Simulation summary

compound	space group	system	method	remark	result
Co$_2$ZnSn$_4$ intermetallic	R$\bar{3}$m	-	PET-OMat-S (machine-learned potential)	-	K$_0$ 84 GPa
Y$_4$BiS$_3$ (yttrium bismuth sulfide)	I4/mmm	-	PBEsol	-	formation energy -1.72 eV/atom
InGaAl5N7	R3m	-	PET-OMAD-S (machine-learned potential)	-	Hill shear modulus 98.18 GPa; Hill Young's modulus E$_H$ 249.4 GPa; elastic modulus C$_{11}$ 335.6 GPa; elastic modulus C$_{12}$ 114.2 GPa; elastic modulus C$_{13}$ 85.22 GPa; elastic modulus C$_{33}$ 389.7 GPa
VCu8	I4/mmm	+4.5% uniaxial strain along [001], other dimensions held	HSE06	not the ground state	magnetization M 0.34 μB/atom
RuCo$_2$Ni intermetallic	Cm	-	PBEsol+DMFT	-	maximum PM-phase persistent d-shell moment 0.603 Bohr magnetons; largest instantaneous d-shell magnetic moment 1.587 Bohr magnetons; quasiparticle mass enhancement 1.839
In2Ga5P7	R3m	-	PBEsol	-	mean atomic volume 21.6 Å³ per atom
Pb$_4$SrTe$_5$ (lead strontium telluride)	R$\bar{3}$m	ε$_{biax}$ = -0.8% in the (0001) plane	HSE06	-	calculated bandgap 1.47 eV
LiCa2RuO6	I4/m	-	OFR2	-	magnetization M 0.10 μB/atom